Calculated properties

With HLE16, we obtain for CsKNaP [P-3m1] a mean electronic relative permittivity of 4.791 and a long-wavelength refractive index (mean over directions) of 2.189.
Calculations on BeZnSiGeAs4 [I-4] with DFT (PBEsol) (remark: doubtful) yield a mean electronic relative permittivity of 13.19 and a long-wavelength refractive index (mean over directions) of 3.632.
Calculations on SnSiN2 [Ima2] with r2SCAN meta-GGA yield a mean electronic relative permittivity of 8.925 and a long-wavelength refractive index (mean over directions) of 2.987.
With DFT (PBEsol), we obtain for Na4OBr2 [I4/mmm] a mean electronic relative permittivity of 3.074 and a long-wavelength refractive index (mean over directions) of 1.753.